compound, system, theory, remark, ¹⁷O quadrupole coupling C_Q (eQV_zz/h) [MHz]
amorphous InGaZnO4 of low density (5.53 g/cm³), "O atom (bonded to 1 In and 3 Zn; 3.67 Å from the defect) at interstitial H (charge -1; as a hydroxyl; nearest metals Ga at 2.3 Å, Zn at 2.4 Å, Zn at 2.7 Å, Ga at 2.8 Å and In at 2.9 Å)", HSE06 on r²SCAN geometries, "such values missed their lab check; a learned potential made the glass; metals trap two of the electrons, and in HSE06 such forms are almost never as stable as charge +1", -1.42